Computed values

Task: estimate the r²SCAN result for Hf3BN in R3m.
Answer: resistivity at 300 K 52.9 μΩ cm

Q: What does r²SCAN give for MoNb5N6 in P-62m?
A: The resistivity at 300 K is 17.3 μΩ cm.

Q: What does GGA-PBEsol give for La2NiSi in R3m?
A: The resistivity at 300 K is 91.3 μΩ cm.

Q: What does r²SCAN give for V3W in Fm-3m?
A: The resistivity at 300 K is 14.5 μΩ cm.

Task: estimate the r²SCAN result for TaPt in P4/mmm.
Answer: resistivity at 300 K 10.0 μΩ cm

Task: estimate the GGA-PBEsol result for Zr3NiCu2Al3 in P-62m.
Answer: resistivity at 300 K 63.9 μΩ cm

Task: estimate the GGA-PBEsol result for CaRhAl in P-62m.
Answer: resistivity at 300 K 25.3 μΩ cm

Task: estimate the GGA-PBEsol result for PtTeSe in P3m1 (remark: doubtful: it relaxed to a cell whose proportions differ from the given one's by over 8%).
Answer: resistivity at 300 K 21.9 μΩ cm